Computed values

[r2SCAN+U] ZnTi2(PO4)3 [R-3c]: Zn 3d orbital occupancy per atom = 10, occupied Zn 3d band center relative to the valence band maximum = -7.21 eV, Ti 3d orbital occupancy per atom = 2.0, occupied Ti 3d band center relative to the valence band maximum = -5.23 eV, P 3p orbital occupancy per atom = 1.0, occupied P 3p band center relative to the valence band maximum = -7.97 eV